Calculated properties

Task: estimate the r²SCAN+SOC result for holes in Sc2MoO6 (P42/mnm).
Answer: Seebeck coefficient at 300 K (doping 1e+18 per cm³) 591 μV/K, Seebeck coefficient at 300 K (doping 1e+19 per cm³) 394 μV/K, Seebeck coefficient at 300 K (doping 1e+20 per cm³) 204 μV/K and Seebeck coefficient at 300 K (doping 1e+21 per cm³) 59 μV/K

Task: estimate the r²SCAN+SOC result for p-type transport in KSrAsO$_{4}$·8H$_{2}$O (I4$_{1}$md) (remark: The holes are so heavy that they may hop rather than move in bands, which the calculation assumes).
Answer: Seebeck coefficient at 300 K (doping 1e+18 per cm³) 754 μV/K, Seebeck coefficient at 300 K (doping 1e+19 per cm³) 556 μV/K, Seebeck coefficient at 300 K (doping 1e+20 per cm³) 358 μV/K and Seebeck coefficient at 300 K (doping 1e+21 per cm³) 163 μV/K